We ran scalar-relativistic Hartree-Fock on the N + S system (two neutral atoms in free space) (lowest state found, head-on (180° c.m. scattering), c.m. energies) (remark: not checked against measurements) and found that its minimum internuclear distance at a collision energy of 1 eV is 1.236 Å, its minimum internuclear distance at a collision energy of 3 eV is 1.195 Å, its minimum internuclear distance at a collision energy of 10 eV is 1.082 Å, its minimum internuclear distance at a collision energy of 30 eV is 0.936 Å, its minimum internuclear distance at a collision energy of 100 eV is 0.737 Å and its minimum internuclear distance at a collision energy of 300 eV is 0.508 Å. When the Ba + Hg system (two neutral atoms in free space) (lowest state found, head-on (180° c.m. scattering), c.m. energies) is calculated with scalar-relativistic Hartree-Fock (remark: not checked against measurements), the minimum internuclear distance at a collision energy of 1 eV is 2.902 Å, the minimum internuclear distance at a collision energy of 3 eV is 2.453 Å, the minimum internuclear distance at a collision energy of 10 eV is 2.012 Å, the minimum internuclear distance at a collision energy of 30 eV is 1.649 Å, the minimum internuclear distance at a collision energy of 100 eV is 1.315 Å and the minimum internuclear distance at a collision energy of 300 eV is 1.052 Å. When an isolated pair of neutral Ta atoms (lowest electronic state found, head-on collision, by centre-of-mass energy) is calculated with scalar-relativistic ωB97M-V (remark: not checked against measurements; lacks spin-orbit coupling, which matters here), the minimum internuclear distance at a collision energy of 1 eV is 1.805 Å, the minimum internuclear distance at a collision energy of 3 eV is 1.731 Å, the minimum internuclear distance at a collision energy of 10 eV is 1.593 Å, the minimum internuclear distance at a collision energy of 30 eV is 1.410 Å and the minimum internuclear distance at a collision energy of 100 eV is 1.183 Å. When an isolated pair of neutral Xe and Os atoms (lowest electronic state found, head-on collision, by centre-of-mass energy) is calculated with scalar-relativistic MP2 (remark: not checked against measurements; lacks spin-orbit coupling, which matters here; less sure, as one determinant describes the pair poorly), the minimum internuclear distance at a collision energy of 3 eV is 2.134 Å. We ran scalar-relativistic r²SCAN on the Li + Al system (two neutral atoms in free space) (lowest state found, head-on (180° c.m. scattering), c.m. energies) (remark: not checked against measurements) and found that its minimum internuclear distance at a collision energy of 1 eV is 1.778 Å, its minimum internuclear distance at a collision energy of 3 eV is 1.517 Å, its minimum internuclear distance at a collision energy of 10 eV is 1.138 Å, its minimum internuclear distance at a collision energy of 30 eV is 0.830 Å, its minimum internuclear distance at a collision energy of 100 eV is 0.576 Å and its minimum internuclear distance at a collision energy of 300 eV is 0.3737 Å. We ran scalar-relativistic MP2 on an isolated pair of neutral Kr and Tc atoms (lowest electronic state found, head-on collision, by centre-of-mass energy) (remark: not checked against measurements; less sure, as one determinant describes the pair poorly) and found that its minimum internuclear distance at a collision energy of 3 eV is 2.065 Å. When the Si + S system (two neutral atoms in free space) (lowest state found, head-on (180° c.m. scattering), c.m. energies) is calculated with scalar-relativistic PBE0 (remark: not checked against measurements), the minimum internuclear distance at a collision energy of 1000 eV is 0.4156 Å and the minimum internuclear distance at a collision energy of 3000 eV is 0.2505 Å. When an isolated pair of neutral C and Ca atoms (lowest electronic state found, head-on collision, by centre-of-mass energy) is calculated with scalar-relativistic PBE0 (remark: not checked against measurements), the minimum internuclear distance at a collision energy of 1 eV is 1.540 Å, the minimum internuclear distance at a collision energy of 3 eV is 1.385 Å, the minimum internuclear distance at a collision energy of 10 eV is 1.152 Å, the minimum internuclear distance at a collision energy of 30 eV is 0.942 Å, the minimum internuclear distance at a collision energy of 100 eV is 0.727 Å and the minimum internuclear distance at a collision energy of 300 eV is 0.521 Å. We ran scalar-relativistic Hartree-Fock on the Kr + Pt system (two neutral atoms in free space) (lowest state found, head-on (180° c.m. scattering), c.m. energies) (remark: not checked against measurements) and found that its minimum internuclear distance at a collision energy of 300 eV is 0.948 Å, its minimum internuclear distance at a collision energy of 1000 eV is 0.702 Å and its minimum internuclear distance at a collision energy of 3000 eV is 0.515 Å. When the Ba + Os system (two neutral atoms in free space) (lowest state found, head-on (180° c.m. scattering), c.m. energies) is calculated with scalar-relativistic Hartree-Fock (remark: not checked against measurements; lacks spin-orbit coupling, which matters here), the minimum internuclear distance at a collision energy of 3 eV is 2.088 Å, the minimum internuclear distance at a collision energy of 10 eV is 1.788 Å, the minimum internuclear distance at a collision energy of 30 eV is 1.540 Å and the minimum internuclear distance at a collision energy of 100 eV is 1.269 Å. We ran scalar-relativistic CCSD(T) on the Sc + Au system (two neutral atoms in free space) (lowest state found, head-on (180° c.m. scattering), c.m. energies) (remark: not checked against measurements) and found that its minimum internuclear distance at a collision energy of 1 eV is 1.886 Å, its minimum internuclear distance at a collision energy of 3 eV is 1.791 Å, its minimum internuclear distance at a collision energy of 10 eV is 1.606 Å, its minimum internuclear distance at a collision energy of 30 eV is 1.369 Å and its minimum internuclear distance at a collision energy of 100 eV is 1.098 Å. When the isolated neutral Ni–Ni diatomic system (lowest state found, head-on (180° c.m. scattering), c.m. energies) is calculated with scalar-relativistic ωB97M-V (remark: not checked against measurements), the minimum internuclear distance at a collision energy of 1 eV is 1.681 Å, the minimum internuclear distance at a collision energy of 3 eV is 1.567 Å, the minimum internuclear distance at a collision energy of 10 eV is 1.386 Å, the minimum internuclear distance at a collision energy of 30 eV is 1.181 Å, the minimum internuclear distance at a collision energy of 100 eV is 0.947 Å and the minimum internuclear distance at a collision energy of 300 eV is 0.732 Å. We ran scalar-relativistic r²SCAN on the Mn + Kr system (two neutral atoms in free space) (lowest state found, head-on (180° c.m. scattering), c.m. energies) (remark: not checked against measurements) and found that its minimum internuclear distance at a collision energy of 1000 eV is 0.569 Å and its minimum internuclear distance at a collision energy of 3000 eV is 0.3932 Å. When the Na + Ru system (two neutral atoms in free space) (lowest state found, head-on (180° c.m. scattering), c.m. energies) is calculated with scalar-relativistic PBE0 (remark: not checked against measurements), the minimum internuclear distance at a collision energy of 1 eV is 1.968 Å, the minimum internuclear distance at a collision energy of 3 eV is 1.777 Å, the minimum internuclear distance at a collision energy of 10 eV is 1.488 Å, the minimum internuclear distance at a collision energy of 30 eV is 1.233 Å, the minimum internuclear distance at a collision energy of 100 eV is 0.955 Å and the minimum internuclear distance at a collision energy of 300 eV is 0.708 Å. We ran scalar-relativistic ωB97M-V on the Na + Re system (two neutral atoms in free space) (lowest state found, head-on (180° c.m. scattering), c.m. energies) (remark: not checked against measurements) and found that its minimum internuclear distance at a collision energy of 300 eV is 0.745 Å, its minimum internuclear distance at a collision energy of 1000 eV is 0.530 Å and its minimum internuclear distance at a collision energy of 3000 eV is 0.3641 Å. When the Be + Ge system (two neutral atoms in free space) (lowest state found, head-on (180° c.m. scattering), c.m. energies) is calculated with scalar-relativistic Hartree-Fock (remark: not checked against measurements), the minimum internuclear distance at a collision energy of 1 eV is 1.718 Å, the minimum internuclear distance at a collision energy of 3 eV is 1.559 Å, the minimum internuclear distance at a collision energy of 10 eV is 1.298 Å, the minimum internuclear distance at a collision energy of 30 eV is 0.994 Å, the minimum internuclear distance at a collision energy of 100 eV is 0.703 Å and the minimum internuclear distance at a collision energy of 300 eV is 0.501 Å. We ran scalar-relativistic ωB97M-V on the P + Ar system (two neutral atoms in free space) (lowest state found, head-on (180° c.m. scattering), c.m. energies) (remark: not checked against measurements) and found that its minimum internuclear distance at a collision energy of 1000 eV is 0.4337 Å and its minimum internuclear distance at a collision energy of 3000 eV is 0.2697 Å. We ran scalar-relativistic r²SCAN on the F + Y system (two neutral atoms in free space) (lowest state found, head-on (180° c.m. scattering), c.m. energies) (remark: not checked against measurements) and found that its minimum internuclear distance at a collision energy of 1 eV is 1.402 Å, its minimum internuclear distance at a collision energy of 3 eV is 1.360 Å, its minimum internuclear distance at a collision energy of 10 eV is 1.254 Å, its minimum internuclear distance at a collision energy of 30 eV is 1.086 Å, its minimum internuclear distance at a collision energy of 100 eV is 0.860 Å and its minimum internuclear distance at a collision energy of 300 eV is 0.661 Å. We ran scalar-relativistic ωB97M-V on the Ni + W system (two neutral atoms in free space) (lowest state found, head-on (180° c.m. scattering), c.m. energies) (remark: not checked against measurements; lacks spin-orbit coupling, which matters here) and found that its minimum internuclear distance at a collision energy of 1 eV is 1.775 Å, its minimum internuclear distance at a collision energy of 3 eV is 1.668 Å, its minimum internuclear distance at a collision energy of 10 eV is 1.488 Å, its minimum internuclear distance at a collision energy of 30 eV is 1.289 Å and its minimum internuclear distance at a collision energy of 100 eV is 1.059 Å. When the Sr + Mo system (two neutral atoms in free space) (lowest state found, head-on (180° c.m. scattering), c.m. energies) is calculated with scalar-relativistic ωB97M-V (remark: not checked against measurements), the minimum internuclear distance at a collision energy of 1 eV is 2.415 Å, the minimum internuclear distance at a collision energy of 3 eV is 1.986 Å, the minimum internuclear distance at a collision energy of 10 eV is 1.682 Å, the minimum internuclear distance at a collision energy of 30 eV is 1.437 Å, the minimum internuclear distance at a collision energy of 100 eV is 1.157 Å and the minimum internuclear distance at a collision energy of 300 eV is 0.909 Å. When the Br + In system (two neutral atoms in free space) (lowest state found, head-on (180° c.m. scattering), c.m. energies) is calculated with scalar-relativistic ωB97M-V (remark: not checked against measurements), the minimum internuclear distance at a collision energy of 1 eV is 1.885 Å, the minimum internuclear distance at a collision energy of 3 eV is 1.814 Å, the minimum internuclear distance at a collision energy of 10 eV is 1.654 Å, the minimum internuclear distance at a collision energy of 30 eV is 1.433 Å, the minimum internuclear distance at a collision energy of 100 eV is 1.152 Å and the minimum internuclear distance at a collision energy of 300 eV is 0.912 Å. We ran scalar-relativistic ωB97M-V on the Br + Mo system (two neutral atoms in free space) (lowest state found, head-on (180° c.m. scattering), c.m. energies) (remark: not checked against measurements) and found that its minimum internuclear distance at a collision energy of 1000 eV is 0.633 Å and its minimum internuclear distance at a collision energy of 3000 eV is 0.4562 Å. When the Li + Cl system (two neutral atoms in free space) (lowest state found, head-on (180° c.m. scattering), c.m. energies) is calculated with scalar-relativistic CCSD(T) (remark: not checked against measurements), the minimum internuclear distance at a collision energy of 1 eV is 1.350 Å, the minimum internuclear distance at a collision energy of 3 eV is 1.285 Å, the minimum internuclear distance at a collision energy of 10 eV is 1.134 Å, the minimum internuclear distance at a collision energy of 30 eV is 0.893 Å, the minimum internuclear distance at a collision energy of 100 eV is 0.594 Å and the minimum internuclear distance at a collision energy of 300 eV is 0.4034 Å. We ran scalar-relativistic ωB97M-V on an isolated pair of neutral Fe and Sr atoms (lowest electronic state found, head-on collision, by centre-of-mass energy) (remark: not checked against measurements) and found that its minimum internuclear distance at a collision energy of 1 eV is 2.246 Å, its minimum internuclear distance at a collision energy of 3 eV is 1.856 Å, its minimum internuclear distance at a collision energy of 10 eV is 1.516 Å, its minimum internuclear distance at a collision energy of 30 eV is 1.267 Å, its minimum internuclear distance at a collision energy of 100 eV is 1.011 Å and its minimum internuclear distance at a collision energy of 300 eV is 0.801 Å. We ran scalar-relativistic Hartree-Fock on an isolated pair of neutral Ni and La atoms (lowest electronic state found, head-on collision, by centre-of-mass energy) (remark: not checked against measurements) and found that its minimum internuclear distance at a collision energy of 10 eV is 1.642 Å, its minimum internuclear distance at a collision energy of 30 eV is 1.349 Å, its minimum internuclear distance at a collision energy of 100 eV is 1.082 Å, its minimum internuclear distance at a collision energy of 300 eV is 0.864 Å, its minimum internuclear distance at a collision energy of 1000 eV is 0.636 Å and its minimum internuclear distance at a collision energy of 3000 eV is 0.4559 Å. We ran scalar-relativistic LDA on the C + Si system (two neutral atoms in free space) (lowest state found, head-on (180° c.m. scattering), c.m. energies) (remark: not checked against measurements) and found that its minimum internuclear distance at a collision energy of 1000 eV is 0.2878 Å and its minimum internuclear distance at a collision energy of 3000 eV is 0.1601 Å. We ran scalar-relativistic LDA on the Te + Au system (two neutral atoms in free space) (lowest state found, head-on (180° c.m. scattering), c.m. energies) (remark: not checked against measurements) and found that its minimum internuclear distance at a collision energy of 1 eV is 1.923 Å, its minimum internuclear distance at a collision energy of 3 eV is 1.858 Å, its minimum internuclear distance at a collision energy of 10 eV is 1.714 Å, its minimum internuclear distance at a collision energy of 30 eV is 1.520 Å, its minimum internuclear distance at a collision energy of 100 eV is 1.267 Å and its minimum internuclear distance at a collision energy of 300 eV is 1.024 Å. When the H + As system (two neutral atoms in free space) (lowest state found, head-on (180° c.m. scattering), c.m. energies) is calculated with scalar-relativistic LDA (remark: not checked against measurements), the minimum internuclear distance at a collision energy of 1000 eV is 0.1667 Å and the minimum internuclear distance at a collision energy of 3000 eV is 0.0858 Å. We ran scalar-relativistic Hartree-Fock on the F + La system (two neutral atoms in free space) (lowest state found, head-on (180° c.m. scattering), c.m. energies) (remark: not checked against measurements) and found that its minimum internuclear distance at a collision energy of 1 eV is 1.527 Å, its minimum internuclear distance at a collision energy of 3 eV is 1.474 Å, its minimum internuclear distance at a collision energy of 10 eV is 1.341 Å, its minimum internuclear distance at a collision energy of 30 eV is 1.159 Å, its minimum internuclear distance at a collision energy of 100 eV is 0.937 Å and its minimum internuclear distance at a collision energy of 300 eV is 0.727 Å. We ran scalar-relativistic LDA on the Tl + Pb system (two neutral atoms in free space) (lowest state found, head-on (180° c.m. scattering), c.m. energies) (remark: not checked against measurements) and found that its minimum internuclear distance at a collision energy of 300 eV is 1.077 Å, its minimum internuclear distance at a collision energy of 1000 eV is 0.817 Å and its minimum internuclear distance at a collision energy of 3000 eV is 0.610 Å. We ran scalar-relativistic MP2 on the Pt + Hg system (two neutral atoms in free space) (lowest state found, head-on (180° c.m. scattering), c.m. energies) (remark: not checked against measurements) and found that its minimum internuclear distance at a collision energy of 300 eV is 1.043 Å. When the C + Ru system (two neutral atoms in free space) (lowest state found, head-on (180° c.m. scattering), c.m. energies) is calculated with scalar-relativistic MP2 (remark: not checked against measurements), the minimum internuclear distance at a collision energy of 3000 eV is 0.2599 Å.